Computed values

At the HSE03 level, a neutral Si vacancy (V_Si) (next to 5 Mo, 1 Si and 3 Zr) in zirconium molybdenum silicide (Zr₂Mo₃Si₄) (space group P2₁/c) (36 atoms per supercell) shows an average DOS within approximately ±0.4 eV of the Fermi level of 0.474 states/eV per atom.

According to r2SCAN+rVV10, a neutral Ni vacancy (V_Ni) (site 3 of 5) in TaNi₁₄Ga intermetallic (space group P4/mmm) (32 atoms per supercell) has an average DOS within approximately ±0.4 eV of the Fermi level of 0.955 states/eV per atom, a spin polarization near EF of -63.28 %, a net spin magnetization integrated over the cell of 12.79 Bohr magnetons and a maximum site-projected spin moment of 0.996 Bohr magnetons.

At the TM level, Ti₂Rh intermetallic (space group I4/mmm) shows an average DOS within approximately ±0.4 eV of the Fermi level of 0.614 states/eV per atom.

According to r²SCAN, Hg substituting for In in Ag5In (space group R3m) (1 in 4) (remark: doubtful) has an average DOS within approximately ±0.4 eV of the Fermi level of 0.266 states/eV per atom.

At the r²SCAN level, Ca substituting for La (next to 8 La, 2 Ru and 2 Sn) in La4RuSn (space group C2/c) (1 in 16) (remark: doubtful: the cells may differ in a second way, such as a distortion that only some of them made, so their differences needn't come from the stated change) shows an average DOS within approximately ±0.4 eV of the Fermi level of 0.860 states/eV per atom.

According to GGA-PBEsol, HfAu₅Zn₄ intermetallic (space group P4/mmm) has an average DOS within approximately ±0.4 eV of the Fermi level of 0.379 states/eV per atom.

At the GGA-PBEsol level, a Mn substitutional on Rh (Mn_Rh) in rhodium bismuth sulfide (RhBiS₂) (space group R-3m) (doped with 25% manganese) shows an average DOS within approximately ±0.4 eV of the Fermi level of 0.362 states/eV per atom, a spin polarization near EF of -34.82 % and a maximum site-projected spin moment of 2.309 Bohr magnetons.

At the r2SCAN+SOC level, a Rh substitutional on Pd (Rh_Pd) in MoSi2-type Ti₂Pd (1 out of 9) shows an average DOS within approximately ±0.4 eV of the Fermi level of 0.683 states/eV per atom.

According to r²SCAN, SnPtS₃Te (space group Cm) has an average DOS within approximately ±0.4 eV of the Fermi level of 0.126 states/eV per atom.

At the GGA-PBEsol level, AuAg3In (space group R3m) shows an average DOS within approximately ±0.4 eV of the Fermi level of 0.314 states/eV per atom.

At the DFT-LDA level, yttrium germanide (Y₅Ge₃) (space group P6₃/mcm) shows an average DOS within approximately ±0.4 eV of the Fermi level of 0.655 states/eV per atom.

According to r2SCAN+SOC, a neutral Se vacancy (V_Se) (site 1 of 3) in NbW₂S₃Se₃ (space group P3m1) (36 atoms per supercell) has an average DOS within approximately ±0.4 eV of the Fermi level of 0.144 states/eV per atom.

According to GGA-PBEsol, a neutral vanadium vacancy (Vac_V) (site 1 of 2) in V₄Mo₃ intermetallic (space group R-3m) (28 atoms per supercell) has an average DOS within approximately ±0.4 eV of the Fermi level of 0.954 states/eV per atom.

At the r2SCAN+SOC level, Au substituting for Cu in Nb5Cu4Si4 (space group I4/m) (25% Au) shows an average DOS within approximately ±0.4 eV of the Fermi level of 0.329 states/eV per atom.

At the HISS+SOC level, yttrium nickel antimonide (YNi₄Sb₂) (space group P4₂/mnm) shows an average DOS within approximately ±0.4 eV of the Fermi level of 0.456 states/eV per atom.

At the r2SCAN+rVV10 level, a Cu substitutional on Nb (Cu_Nb) in β-W-type Nb₃In (1 out of 24) shows an average DOS within approximately ±0.4 eV of the Fermi level of 1.015 states/eV per atom.

According to r²SCAN, an As substitutional on Sn (As_Sn) in copper tin telluride (Cu₂SnTe₃) (space group Cm) (1 out of 5) has an average DOS within approximately ±0.4 eV of the Fermi level of 0.243 states/eV per atom.

At the optB88-vdW level, an Ag substitutional on Pt (Ag_Pt) in Pt₂CuIn₄ intermetallic (space group R-3m) (1 out of 8) shows an average DOS within approximately ±0.4 eV of the Fermi level of 0.430 states/eV per atom.

At the r2SCAN+D3(BJ)-ATM level, Ca3Mg4 (space group P63/m) shows an average DOS within approximately ±0.4 eV of the Fermi level of 0.730 states/eV per atom.

At the EV93 level, a neutral Ge vacancy (V_Ge) (site 1 of 6) in tin germanide (SnGe₆) (space group R-3m) (42 atoms per supercell) shows an average DOS within approximately ±0.4 eV of the Fermi level of 0.152 states/eV per atom.

According to r²SCAN, a Pb substitutional on Cu (Pb_Cu) (site 2 of 2) in permingeatite (Cu₃SbSe₄) (doped with 8.33% lead) has an average DOS within approximately ±0.4 eV of the Fermi level of 0.397 states/eV per atom.

At the r2SCAN+rVV10 level, a neutral Cu-on-Fe antisite (Cu_Fe) in copper manganese iron oxide (CuMnFe₄O₈) (space group F-43m) (28 atoms per supercell) (remark: doubtful) shows an average DOS within approximately ±0.4 eV of the Fermi level of 0.422 states/eV per atom, a spin polarization near EF of 77.35 %, a net spin magnetization integrated over the cell of 40.99 Bohr magnetons and a maximum site-projected spin moment of 4.024 Bohr magnetons.

At the r²SCAN level, a Ti substitutional on Mo (Ti_Mo) in lacunar spinel Mo₄AlS₈ (space group F-43m) (1 out of 8) shows an average DOS within approximately ±0.4 eV of the Fermi level of 0.368 states/eV per atom, a spin polarization near EF of 5.58 %, a net spin magnetization integrated over the cell of 2.608 Bohr magnetons and a maximum site-projected spin moment of 0.569 Bohr magnetons.

According to r²SCAN, bcc tungsten has an average DOS within approximately ±0.4 eV of the Fermi level of 0.409 states/eV per atom, a GH of 158.2 GPa, a Young's modulus E in the Hill approximation of 408.1 GPa, a single-crystal elastic constant C11 of 553.6 GPa, a single-crystal elastic constant C12 of 207.9 GPa and a single-crystal elastic constant C44 of 149.2 GPa. Experiment gives W (Im-3m) a shear modulus of 160.6 GPa (bcc), a Young's modulus of 407 GPa (wire), a C11 of 502 GPa (single crystal, 298 K), a C12 of 205 GPa (bcc) and a C44 of 157 GPa (single crystal, 298 K).